DFT results

We ran DFT-HSE06 on a neutral V-on-Cu antisite in V6RhCu (space group Pm-3) (32-atom cell, from the pure elements) (remark: doubtful: it includes the strain energy of another functional's geometry) and found that its formation energy is -1.1 eV. We ran DFT-r2SCAN on the (001) surface of MgAgBi (space group P4/nmm) (6.9 Å film) and found that its work function is 3.6 eV. When the (11-20) face of trigonal Ni<sub>2</sub>In<sub>3</sub> (space group P-3m1) (4.4 Å film) is calculated with r2SCAN+rVV10 (remark: doubtful: it includes the strain energy of another functional's geometry), the surface energy is 1.3 J/m². We ran DFT (LDA) on Rb2NiSb2 (space group Cmcm) (remark: doubtful: it includes the strain energy of another functional's geometry) and found that its formation energy is -0.3 eV per atom.